Simulation summary

1. glassy Bi0.58Pb0.21Te0.21Ox: r2SCAN with HSE06's shift (remark: a learned potential made the glass) computed Tauc-plot optical bandgap 3.108 eV, index of refraction at 633 nm 2.341
2. glassy silicon strontium boron oxynitride (Si0.63Sr0.24B0.13O0.598N0.731): r2SCAN with HSE06's shift (remark: a learned potential made the glass) computed Tauc-plot optical bandgap 4.699 eV, index of refraction at 633 nm 1.811
3. amorphous Si45B33Al22 oxide: r2SCAN with HSE06's shift (remark: a learned potential made the glass) computed Tauc-plot optical bandgap 7.097 eV, index of refraction at 633 nm 1.503
4. glassy Al0.57Ta0.43Ox: r2SCAN with HSE06's shift (remark: a learned potential made the glass) computed Tauc-plot optical bandgap 4.902 eV, index of refraction at 633 nm 1.913
5. glassy hafnium strontium oxynitride (Hf0.66Sr0.34O1.334N0.217): r2SCAN with HSE06's shift (remark: a learned potential made the glass) computed Tauc-plot optical bandgap 4.222 eV, index of refraction at 633 nm 2.045
6. glassy YScOx (Y:Sc = 62:38): r2SCAN with HSE06's shift (remark: a learned potential made the glass) computed Tauc-plot optical bandgap 5.393 eV, index of refraction at 633 nm 2.024
7. amorphous Ti67Si13Y13Ta7 oxide: r2SCAN with HSE06's shift (remark: a learned potential made the glass) computed Tauc-plot optical bandgap 4.144 eV, index of refraction at 633 nm 2.185
8. amorphous Si25Ge18Sb8Se49: r2SCAN with HSE06's shift (remark: a learned potential made the glass; this method failed a lab check: Tauc gap, between like materials) computed Tauc-plot optical bandgap 1.304 eV
9. glassy Te0.72In0.16Ge0.12: r2SCAN with HSE06's shift (remark: a learned potential made the glass; this method failed a lab check: Tauc gap, between like materials) computed Tauc-plot optical bandgap 0.628 eV
10. glassy Te0.44S0.3Sb0.19Ge0.07: r2SCAN with HSE06's shift (remark: a learned potential made the glass; this method failed a lab check: Tauc gap, between like materials) computed Tauc-plot optical bandgap 0.791 eV
11. amorphous Ti78Ba22 oxide: r2SCAN with HSE06's shift (remark: a learned potential made the glass) computed Tauc-plot optical bandgap 4.275 eV, index of refraction at 633 nm 2.193
12. glassy zirconium aluminum oxynitride (Zr0.61Al0.39O0.829N0.651): r2SCAN with HSE06's shift (remark: a learned potential made the glass) computed Tauc-plot optical bandgap 3.485 eV, index of refraction at 633 nm 2.336
13. amorphous Al49Si32P19 oxide: r2SCAN with HSE06's shift (remark: a learned potential made the glass) computed Tauc-plot optical bandgap 6.756 eV, index of refraction at 633 nm 1.537
14. glassy Si0.5Al0.18Sr0.18Ti0.14Ox: r2SCAN with HSE06's shift (remark: a learned potential made the glass) computed Tauc-plot optical bandgap 4.843 eV, index of refraction at 633 nm 1.663
15. amorphous Hf77Si23 oxide: r2SCAN with HSE06's shift (remark: a learned potential made the glass) computed Tauc-plot optical bandgap 5.690 eV, index of refraction at 633 nm 1.951
16. amorphous Si59Ca41 oxide: r2SCAN with HSE06's shift (remark: a learned potential made the glass) computed Tauc-plot optical bandgap 6.457 eV, index of refraction at 633 nm 1.606
17. amorphous Al52Si48 oxide: r2SCAN with HSE06's shift (remark: a learned potential made the glass) computed Tauc-plot optical bandgap 6.212 eV, index of refraction at 633 nm 1.569
18. glassy Hf0.51Si0.33Mg0.16Ox: r2SCAN with HSE06's shift (remark: a learned potential made the glass) computed Tauc-plot optical bandgap 5.870 eV, index of refraction at 633 nm 1.846
19. glassy Al0.64Si0.26Sr0.1Ox: r2SCAN with HSE06's shift (remark: a learned potential made the glass) computed Tauc-plot optical bandgap 5.914 eV, index of refraction at 633 nm 1.608
20. glassy Se0.43As0.33S0.24: r2SCAN with HSE06's shift (remark: a learned potential made the glass; this method failed a lab check: Tauc gap, between like materials) computed Tauc-plot optical bandgap 1.771 eV
21. glassy silicon magnesium oxynitride (Si0.74Mg0.26O1.353N0.258): r2SCAN with HSE06's shift (remark: a learned potential made the glass) computed Tauc-plot optical bandgap 5.874 eV, index of refraction at 633 nm 1.606
22. glassy Ge0.48Se0.27Sb0.14Te0.11: r2SCAN with HSE06's shift (remark: a learned potential made the glass; this method failed a lab check: Tauc gap, between like materials) computed Tauc-plot optical bandgap 0.435 eV
23. glassy aluminum silicon hafnium oxynitride (Al0.45Si0.39Hf0.16O0.833N0.628): r2SCAN with HSE06's shift (remark: a learned potential made the glass) computed Tauc-plot optical bandgap 4.427 eV, index of refraction at 633 nm 1.931
24. glassy Ta0.57Hf0.43Ox: r2SCAN with HSE06's shift (remark: a learned potential made the glass) computed Tauc-plot optical bandgap 4.781 eV, index of refraction at 633 nm 2.075